Within r2SCAN ΔSCF on r2SCAN+rVV10 geometries, a C atom (in C2H6N; bonded to 3 H and N; one of 2 alike) of reacted ZrCp(NMe2)3 (split into C9H17N2Zr (on O) and C2H6N (on Si)) on dehydrated a-SiO2 (strained, exposed Si sites, 1.4 free OH nm⁻²) (adsorbed at a surface density of 0.69 × 10¹⁴ per cm²) (remark: its lab check passed, but had no case like this; one small patch, and a learned potential made the glass; the surface is metastable, as it has a lower form; other products may be lower) is found to have a BE(C 1s) relative to E_vac of the surface prior to adsorption (single-line experimental calibration) of 291.10 eV.